{"compound": "BaPdO3", "space_group": "P63mc", "method": "r2SCAN meta-GGA", "m_e* [m_0]": 1.48}
{"compound": "CoPtCu2", "space_group": "I4/mmm", "method": "PET-OMat-S (machine-learned potential)", "V/N [Å3/atom]": 13}
{"compound": "La2Pd6P", "space_group": "R-3m", "system": "(0001) slab, 11.3 Å thin film", "method": "optB88-vdW", "remark": "doubtful: it includes the strain energy of another functional's geometry", "γ_surf [J/m²]": 1.2}
{"compound": "FeRhS4", "space_group": "P21/c", "system": "neutral S antisite on the Rh site, 24-atom simulation cell, with respect to the elemental phases", "method": "DFT (PBEsol)", "E_form [eV]": 4.4}
{"compound": "corundum-type Ti2O3", "space_group": "R-3c", "method": "GFN1-xTB (tight binding)", "mean density of states in a window of roughly ±0.4 eV centred on E_F [states/eV per atom]": 1.631}
{"compound": "Hf2WTiC4", "space_group": "R3m", "method": "DFT-LDA", "calculated band gap [eV]": 0.0}
{"compound": "ilmenite-type CuVO3", "space_group": "R-3", "system": "substitutional Y impurity at the vanadium site, substitution level 1/8", "method": "r2SCAN meta-GGA", "lattice parameter along the a axis [Å]": 5.032, "lattice parameter c [Å]": 13.90, "average bond length at the dopant site (3 nearest neighbors) [Å]": 2.134, "volume change per atom [%]": 3.064}
{"compound": "K3NaMo2O8", "space_group": "P-3m1", "system": "substitutional N impurity at the O site (3-fold site), substitution level 1/24", "method": "HSE06 hybrid DFT", "lattice parameter along the a axis [Å]": 6.091, "lattice parameter c [Å]": 7.715, "⟨d_NN⟩ at the dopant site [Å]": 1.843, "volume change per atom [%]": 1.298}
{"compound": "SrRh2P2", "space_group": "P3221", "method": "vdW-DF3-opt2", "calculated electronic gap between occupied and empty levels [eV]": 0.112}
{"compound": "iron trigallide", "space_group": "P42/mnm", "system": "substitutional Pb impurity at the Ga site (2-fold site), with 8.33% lead", "method": "DFT (PBEsol)", "total magnetization of the cell [μ_B]": 0.930, "maximum atom-resolved spin moment [μ_B]": 0.321}
{"compound": "Hf5IrGa2", "space_group": "Fmmm", "system": "neutral vacancy on the Ga sublattice, simulation box of 32 atoms", "method": "DFT (PBEsol)", "mean density of states in a window of roughly ±0.4 eV centred on E_F [states/eV per atom]": 1.009}
{"compound": "Cr2ZrS4", "space_group": "C2/m", "method": "BEEF-vdW", "remark": "doubtful: it includes the strain energy of another functional's geometry", "formation energy [eV atom⁻¹]": -1.0}
{"compound": "AgLiCdSiSe2S2", "space_group": "P1", "method": "r2SCAN meta-GGA", "calculated band gap [eV]": 1.8}
{"compound": "Tl2ZnF4", "space_group": "I4/mmm", "system": "(100) slab, 6.2 Å thin film", "method": "PET-MAD-S 1.6 (machine-learned potential)", "γ_surf [J/m²]": 0.4}
{"compound": "wurtzite magnesium telluride", "space_group": "P63mc", "system": "substitutional Fe impurity at the Mg site, substitution level 1/24", "method": "DFT (PBEsol)", "ΔE_sub [eV]": 2.8}
{"compound": "BiIO4", "space_group": "Pca21", "system": "substitutional Se impurity at the O site (site 2 of 4), substitution level 1/16", "method": "B3PW91", "calculated max. energy gap near E_F [eV]": 3.183, "calculated electronic gap between occupied and empty levels [eV]": 3.183, "expt.": "undoped BiIO4 (Pca21): optical gap = 3.17 eV (powder, indirect, hydrothermal 72 h, 52 nm crystallites, diffuse reflectance Tauc plot)"}